Task: estimate the r2SCAN+rVV10 with HSE06 band edges result for the LaNbO₄(110)/hexagonal CdS(112̄0) heterointerface.
Answer: band offset VBM(LaNbO₄) − VBM(CdS) -0.360 eV and band offset CBM(LaNbO₄) − CBM(CdS) 2.71 eV